Compound, Symmetry, System, Functional, Remark, Electron band mass [m₀]
WMo3Se8, Pmm2, (010) in-plane biaxial strain of +0.75%, GLLB-SC, doubtful, 0.69